Calculated properties

Within ωB97M-V/SMD//B3LYP-D4, the intermediate in the aqueous cleavage of the Si-Cl bond of Si(SiH3)3-Cl (a cluster model of silicon after a halogen's etch) by HF2⁻ (3 further explicit waters, etchant at 1 mol/L, associative path; at this point: adduct) is found to have a Si(central)–Cl(leaving) Wiberg index of 0.25, an IAO atomic charge at the Si centre of 0.47 e, an IAO charge on the leaving Cl of -0.71 e and a new-bond Si–F Wiberg index of 0.46.